Simulation summary

When Na$_2$OSe$_2$V$_2$ (I4/mmm, #139) is calculated with r²SCAN+rVV10, the calculated E$_g$^dir is 1.14 eV.
When AsCo$_4$P$_3$ (Pm, #6) is calculated with r2SCAN meta-GGA, the shear modulus μ is 108 GPa and the elastic modulus (E) is 271 GPa.